Calculated properties

A neutral Si-site vacancy in BaAu2GaSi [P4/nmm, No. 129] (30 atoms per supercell, pure elements as reference) was studied in PBEsol, where its defect formation enthalpy ΔHf equals 0.88 eV.
Within PBEsol, a neutral Mo-site vacancy in Mo2C (dimolybdenum carbide) [Pnnm, No. 58] (supercell of 24 atoms, under molybdenum-rich conditions) is found to have a defect formation enthalpy ΔHf of 3.03 eV.